r2SCAN+rVV10 run on freestanding ZrO₂ membrane with (100) faces and 4 cation layers, derived from the polar oIII polymorph (Pca2_1), polar axis along c, 2 H₂O adsorbed on each surface per 26 Å² cell (remark: not checked against measurements) finished: polar displacement in the film's middle as a share of the bulk's (along the bulk's direction) = 96 %, polar displacement of the cations relative to the anions in the film's middle (in-plane magnitude) = 0.276 Å, polar displacement of the cations relative to the anions in the film's middle (out-of-plane magnitude) = 0.000 Å